Q: What does vdW-DF2 give for N2H4 on O-precovered Mo(110) (half monolayer, threefold hollows, 2×1 periodicity) (molecularly adsorbed at 0.89 per nm²)?
A: The d_min(N_ads-Mo_surf) is 2.40 angstrom.